First-principles data

Ca3 Cu1 Sr1 [#221], using the SrCa$_3$Pt cell parameters | BEEF-vdW (remark: doubtful) | DOS near E$_F$ (about ±0.2 eV): 1.171 states/eV per atom
Ir1 Nb1 Ta1 V1 [#216], using the TiTaNbIr cell parameters | mBEEF | DOS near E$_F$ (about ±0.2 eV): 0.518 states/eV per atom
Ge1 Lu1 S1 [#129] | optB88-vdW | DOS near E$_F$ (about ±0.2 eV): 0.304 states/eV per atom
scandium digermanide (ScGe$_2$) [#63], +1.2% axial strain in the [001] direction | GGA-PBEsol | DOS near E$_F$ (about ±0.2 eV): 0.378 states/eV per atom | strain energy: 1.262 meV atom⁻¹ | uniaxial normal stress (compression negative): 1.900 GPa
Cu1 Ni1 [#221] | GGA-PBEsol | DOS near E$_F$ (about ±0.2 eV): 1.635 states/eV per atom | mean carrier speed at the Fermi energy: 1.865 10⁵ m/s | spin polarisation near the Fermi level: -41.18 % | max. atomic spin moment m$_s$: 0.176 μB
YGaSi2 [P4/mmm], on the lattice of YGaAl2 | r2SCAN meta-GGA | DOS near E$_F$ (about ±0.2 eV): 0.356 states/eV per atom | Drude ħω_p (rms average over x, y and z): 7.022 eV | basal-plane Drude plasma energy ħω_p: 7.218 eV | free-carrier plasma energy in the c direction: 6.613 eV | direction-averaged ρλ: 10.85 10⁻¹⁶ Ω m² | ab-plane ρ × λ: 10.35 10⁻¹⁶ Ω m²
TaMoCo4 [F-43m] | HSE06 hybrid DFT (remark: doubtful: a missing or small moment may come from starting with too little spin, or none) | DOS near E$_F$ (about ±0.2 eV): 0.925 states/eV per atom
ordered V$_3$Ge$_{0.5}$Si$_{0.5}$ [#200] | GGA-PBEsol | DOS near E$_F$ (about ±0.2 eV): 1.428 states/eV per atom
Al1 Nb1 Pd1 [#194], using the NbPdGa cell parameters | mBEEF | DOS near E$_F$ (about ±0.2 eV): 0.650 states/eV per atom
Ag1 Ti3 [#223] | OFR2 | DOS near E$_F$ (about ±0.2 eV): 1.139 states/eV per atom
Pd1 Si2 Zr2 [#127] | WC | DOS near E$_F$ (about ±0.2 eV): 0.409 states/eV per atom
hexagonal Mn$_3$Ge [#194], -0.75% axial strain in the [0001] direction | OFR2 | DOS near E$_F$ (about ±0.2 eV): 0.610 states/eV per atom | spin polarisation near the Fermi level: -20.32 % | max. atomic spin moment m$_s$: 3.179 μB; vs experiment: unstrained Mn3Ge (D0_19, P63/mmc): ordered moment = 2.4 μB (for Mn, 77 K, composition Mn3.4Ge)
RhTeS2 [C2/m], +1.6% biaxial strain in the (001) plane | GGA-PBEsol | DOS near E$_F$ (about ±0.2 eV): 0.326 states/eV per atom | mean carrier speed at the Fermi energy: 5.696 10⁵ m/s | strain energy: 5.578 meV atom⁻¹ | average in-plane normal stress (+ tensile, − compressive): 2.634 GPa
AlB2-type scandium diboride, +1.5% axial strain in the [0001] direction | HSE06 hybrid DFT | DOS near E$_F$ (about ±0.2 eV): 0.228 states/eV per atom | mean carrier speed at the Fermi energy: 7.329 10⁵ m/s | strain energy: 2.778 meV atom⁻¹ | uniaxial normal stress (compression negative): 5.870 GPa
Ag2 Co1 O4 Si1 [#121] | N12 | DOS near E$_F$ (about ±0.2 eV): 0.102 states/eV per atom | spin polarisation near the Fermi level: -88.44 % | max. atomic spin moment m$_s$: 2.472 μB
Au1 Ge1 [#194] | vdW-DF3-opt1 | DOS near E$_F$ (about ±0.2 eV): 0.333 states/eV per atom | mean carrier speed at the Fermi energy: 10.67 10⁵ m/s
Mg1 Rh4 Sc1 [#216], using the MgLaRh$_4$ cell parameters | optB88-vdW | DOS near E$_F$ (about ±0.2 eV): 0.865 states/eV per atom
dizirconium silicide (Zr$_2$Si) [#140], using the Zr$_2$Ge cell parameters | HSE06 hybrid DFT | DOS near E$_F$ (about ±0.2 eV): 0.396 states/eV per atom
Mo1 Se6 Ta1 V2 [#146], external pressure of 5 GPa | WC (remark: doubtful) | DOS near E$_F$ (about ±0.2 eV): 0.566 states/eV per atom | spin polarisation near the Fermi level: 19.46 % | max. atomic spin moment m$_s$: 1.615 μB
Al2 Ru1 W1 [#38] | r2SCAN+SOC | DOS near E$_F$ (about ±0.2 eV): 0.671 states/eV per atom
L12 ZrPt3 [Pm-3m], +1.5% biaxial strain in the (001) plane | DFT-LDA | DOS near E$_F$ (about ±0.2 eV): 0.145 states/eV per atom | strain energy: 7.639 meV atom⁻¹ | average in-plane normal stress (+ tensile, − compressive): 5.308 GPa
Ba [Im-3m] | mBEEF | DOS near E$_F$ (about ±0.2 eV): 1.314 states/eV per atom | mean carrier speed at the Fermi energy: 3.632 10⁵ m/s
Co1 In2 [#140] | LDA (VWN) (remark: doubtful) | DOS near E$_F$ (about ±0.2 eV): 0.724 states/eV per atom
vanadium diantimonide (VSb$_2$) [#140], using the FeSb$_2$ cell parameters | r2SCAN meta-GGA | DOS near E$_F$ (about ±0.2 eV): 0.731 states/eV per atom
ordered Ba$_{0.5}$Sr$_{0.5}$Au$_2$ [#71] | r2SCAN meta-GGA | DOS near E$_F$ (about ±0.2 eV): 0.288 states/eV per atom
Ge2 Rh4 Zn1 [#123] | DFT-LDA | DOS near E$_F$ (about ±0.2 eV): 0.328 states/eV per atom
N4 Ru1 Ti2 Zr1 [#160] | r2SCAN meta-GGA | DOS near E$_F$ (about ±0.2 eV): 0.244 states/eV per atom
Sc3 Si5 [#189] | vdW-DF-C09 | DOS near E$_F$ (about ±0.2 eV): 0.393 states/eV per atom
CuZr2 [C2/m] | GGA-PBEsol | DOS near E$_F$ (about ±0.2 eV): 0.988 states/eV per atom
Au1 Ba2 P2 Pd1 [#187], external pressure of 6 GPa | r2SCAN meta-GGA (remark: doubtful: the average over energy may be far from the value at the Fermi level itself, and can even change the other way) | DOS near E$_F$ (about ±0.2 eV): 0.191 states/eV per atom
As2 La3 O1 [#71] | HSE06 hybrid DFT | DOS near E$_F$ (about ±0.2 eV): 0.255 states/eV per atom | Hill shear modulus: 40.90 GPa | polycrystalline Young's modulus (Hill): 104.8 GPa | Poisson's ratio (Voigt–Reuss–Hill average): 0.281 | longitudinal sound velocity v$_l$ (polycrystalline): 4.578 km/s | polycrystalline shear wave velocity: 2.526 km/s
As1 Fe3 Ni3 Sb2 [#174] | optB88-vdW (remark: not the ground state) | DOS near E$_F$ (about ±0.2 eV): 0.832 states/eV per atom | spin polarisation near the Fermi level: -38.00 % | max. atomic spin moment m$_s$: 2.381 μB